DFT results

1. Gd$_3$Si$_5$ contact on silicon(001), with segregated Ge: r2SCAN with HSE06 band edges (remark: this method failed its lab check; 4f levels left out) Schottky barrier Φ$_n$ 0.31 eV, Schottky barrier Φ$_p$ 0.81 eV
2. rhombohedral nickel subsulfide (10$\bar{1}$1)/tetragonal palladium sulfide (001) contact: r2SCAN+rVV10 with HSE06 band edges (remark: this method failed a lab check: a barrier's change between two metals on one substrate) Schottky barrier Φ$_n$ -0.01 eV, Schottky barrier Φ$_p$ 0.89 eV
3. a-Al$_2$O$_3$ covered by largely disordered LuTi, interfacial oxygen 4.5 nm⁻²: r2SCAN with HSE06 band edges (remark: a learned potential made the glass; doubtful) Schottky barrier Φ$_p$ 5.284 eV
4. vanadium monoboride contact on aluminum arsenide (001): r2SCAN with HSE06 band edges (remark: this method failed its lab check) Schottky barrier Φ$_n$ 0.86 eV, Schottky barrier Φ$_p$ 1.13 eV
5. 1L-WS$_2$ covered by a-Zr$_{0.7}$Mg$_{0.3}$O$_{1.7}$: r2SCAN with hybrid band edges (remark: a learned potential made the glass; this method failed its lab check) conduction band discontinuity (insulator minus the semiconductor) 2.061 eV, valence band discontinuity (barrier for holes from the semiconductor into the insulator) 1.567 eV
6. orthorhombic rubidium trisulfide (010) on a hexagonal gallium nitride (11$\bar{2}$0) substrate: r2SCAN+rVV10 with HSE06 band edges barrier height for holes going from the film to the substrate 0.34 eV, barrier height for electrons going from the substrate to the film -0.47 eV
7. nickel(111) deposited on niobium pentoxide (110) (B-type pentoxide structure): r2SCAN+rVV10 interfacial separation 1.73 Å
8. a-ZrO$_2$ covered by TiZn: DFT-r2SCAN (remark: a learned potential made the glass) workfunction of the detached gate metal 3.626 eV, W$_{sep}$ (unrelaxed) 3.010 J m-2
9. La$_2$Ni$_3$ contact on zinc oxide (000$\bar{1}$): DFT-r2SCAN interfacial energy γ -4.62 J m-2
10. a-SiO$_2$/largely crystalline HfO$_2$ with a mixed YO_x–BO_x layer (75% Y, 25% B): DFT-r2SCAN (remark: a learned potential made the glass) V$_{th}$ shift -0.289 V, increase in stack thickness 2.427 Å, formation energy per cation from the crystalline oxide -0.055 eV
11. a-Al$_2$O$_3$ covered by AlFe: DFT-r2SCAN (remark: a learned potential made the glass) workfunction of the detached gate metal 4.071 eV, W$_{sep}$ (unrelaxed) 1.573 J m-2
12. In-for-Si substitution at the Al/Si interface, Al(001) on Si(001), 1.69×10¹⁴ per cm²: DFT-r2SCAN (remark: another sort of site lies lower; the contact is strongly strained; a lone dopant may differ; an idealized interface; this method failed its lab check) energy on the substitutional site in the interior of Al relative to the main interface site 0.60 eV
13. AuCu on Ge(001): r2SCAN with HSE06 band edges (remark: this method failed its lab check) Schottky barrier Φ$_n$ 0.63 eV, Schottky barrier Φ$_p$ 0.03 eV
14. tetragonal Ca$_2$ZnN$_2$(110)/orthorhombic rubidium trisulfide (110) interface: r2SCAN+rVV10 separation work 0.36 J m-2, shortest distance across the interface 2.65 Å, interface dipole barrier 0.86 eV
15. Fm-3m SrSe(100) on R-3m ScAlCO(01-12): r2SCAN+rVV10 separation work 0.47 J m-2, shortest distance across the interface 2.55 Å, interface dipole barrier -0.54 eV
16. indium phosphide/AlAs$_{1-x}$Sb$_x$ (x = 0.4375) heterojunction grown on InP(001): HSE06 + spin-orbit coupling barrier height for electrons going from the first layer to the second layer 0.549 eV, barrier height for holes going from the first layer to the second layer -0.381 eV, calculated band gap E$_g$ of the first layer 1.384 eV, calculated band gap E$_g$ of the second layer 1.553 eV
17. In-for-Ge substitution at the Al/Ge interface, Al(001) on Ge(001), 1.55×10¹⁴ per cm²: DFT-HSE06 (remark: an idealized interface; the same calculation in r2SCAN failed its lab check) energy on the substitutional site in the interior of Ge relative to the main interface site 0.93 eV, E(Ge site, 3rd atomic layer of Ge) − E(main interface site) 0.52 eV, solute energy relative to the main interface site (Ge site, second atomic layer on the Ge side) 0.00 eV
18. hexagonal SrAg$_5$(0001)/cubic magnesium stannide (111) interface: r2SCAN+rVV10 (remark: this method failed a lab check: work of separation) separation work 1.24 J m-2
19. amorphous Lu0.7Al0.3O1.5 on GaN: dielectric-dependent PBE0 (remark: a learned potential made the glass) calculated E$_g$ of the dielectric 6.137 eV
20. erbium contact on silicon(001): DFT-r2SCAN interfacial energy γ -1.82 J m-2
21. a-Al$_2$O$_3$ covered by crystalline Ta$_3$Pb, interfacial oxygen 7 nm⁻²: r2SCAN with HSE06 band edges (remark: a learned potential made the glass; doubtful) Schottky barrier Φ$_p$ 4.046 eV
22. IrSn2 on 4H-SiC(0001): DFT-r2SCAN interfacial energy γ 1.61 J m-2
23. AuGa$_2$ contact on diamond(111): r2SCAN with HSE06 band edges (remark: this method failed its lab check) Schottky barrier Φ$_n$ 4.00 eV, Schottky barrier Φ$_p$ 1.29 eV
24. P63mc CdSe(10-10) on P4/ncc Sr3SiO5(101): r2SCAN+rVV10 with HSE06 band edges barrier height for holes going from the film to the substrate 1.32 eV, barrier height for electrons going from the substrate to the film -2.84 eV